First-principles data

With r2SCAN+rVV10, we obtain for Ta (110) on an AlF$_3$ (01$\bar{1}$2) substrate a shortest interfacial contact distance of 2.22 Å and a potential step due to the interface dipole of -1.09 eV.